Calculated properties

We ran r2SCAN on the Sc-Rh-Sn compound Sc3Rh2Sn in P4/mmm and found that its shear modulus is 45.4 GPa, its Young's modulus (Y) is 119 GPa, its Poisson ratio is 0.32, its ρ_calc is 6.81 g cm⁻³, its hydrostatic bulk modulus is 107 GPa and its Ranganathan–Ostoja-Starzewski anisotropy index is 0.66.